Computed values

## B6N5P (Pmm2)
r2SCAN results
unit-cell parameter a: 2.666 Å
b lattice parameter: 8.088 Å
c-axis lattice parameter: 3.767 Å

## chalcopyrite copper aluminum ditelluride, Mn atom occupying a Cu lattice site, 1/8 substitution
r2SCAN results
unit-cell parameter a: 6.077 Å
c-axis lattice parameter: 12.02 Å
mean distance between the dopant and its 4 nearest neighbours: 2.668 Å
change in cell volume per atom: 1.257 %

## MnGa6 (Cmcm, orthorhombic), Li atom occupying a Ga lattice site (site 2 of 3), 1/24 substitution
r2SCAN results
remark: doubtful
unit-cell parameter a: 7.602 Å
b lattice parameter: 6.658 Å
c-axis lattice parameter: 8.985 Å
mean distance between the dopant and its 11 nearest neighbours: 2.785 Å
change in cell volume per atom: 5.312 %

## HfNb7Al2C6 (P3m1, trigonal), B atom occupying a C lattice site (site 6 of 6), doped with 16.7% boron
r2SCAN results
unit-cell parameter a: 3.160 Å
c-axis lattice parameter: 24.48 Å
mean distance between the dopant and its 6 nearest neighbours: 2.280 Å
change in cell volume per atom: 0.780 %

## CaBi2O6 (P-31m, trigonal), Ba atom occupying a Ca lattice site, 1/6 substitution
r2SCAN results
unit-cell parameter a: 5.554 Å
c-axis lattice parameter: 5.125 Å
mean distance between the dopant and its 6 nearest neighbours: 2.601 Å
change in cell volume per atom: 3.233 %

## infinite-layer SrCuO2, W atom occupying a Cu lattice site, 1/8 substitution
r2SCAN results
unit-cell parameter a: 3.968 Å
c-axis lattice parameter: 3.439 Å
mean distance between the dopant and its 4 nearest neighbours: 1.875 Å
change in cell volume per atom: 2.890 %

## L21 ScPd2Ga, Pb atom occupying a Ga lattice site, doped with 25% lead
r2SCAN results
unit-cell parameter a: 6.416 Å
mean distance between the dopant and its 8 nearest neighbours: 2.877 Å
change in cell volume per atom: 3.777 %

## Ta3Co (Pm-3n, cubic), Ti atom occupying a Ta lattice site, 1/24 substitution
r2SCAN results
unit-cell parameter a: 5.043 Å
mean distance between the dopant and its 14 nearest neighbours: 2.925 Å
change in cell volume per atom: -0.414 %

## ZrMnP (Pnma, orthorhombic), Hf atom occupying a Zr lattice site, doped with 25% hafnium
PBEsol results
unit-cell parameter a: 6.353 Å
b lattice parameter: 3.592 Å
c-axis lattice parameter: 7.385 Å
mean distance between the dopant and its 15 nearest neighbours: 2.917 Å
change in cell volume per atom: -0.629 %

## ScRu2CoGa4 (R-3m, rhombohedral), Fe atom occupying a Co lattice site, 1/4 substitution
r2SCAN results
unit-cell parameter a: 4.251 Å
c-axis lattice parameter: 21.59 Å
mean distance between the dopant and its 8 nearest neighbours: 2.521 Å
change in cell volume per atom: -0.079 %

## Mg4Ag3Ga (P4/mmm, tetragonal)
r2SCAN results
remark: doubtful: the k-mesh, or the interpolation on it, may be too coarse
unit-cell parameter a: 3.242 Å
c-axis lattice parameter: 13.86 Å

## MnRh4NiGa2 (P4/mmm, tetragonal), Zn atom occupying a Ni lattice site, 1/4 substitution
r2SCAN results
unit-cell parameter a: 4.231 Å
c-axis lattice parameter: 5.976 Å
mean distance between the dopant and its 8 nearest neighbours: 2.593 Å
change in cell volume per atom: 0.234 %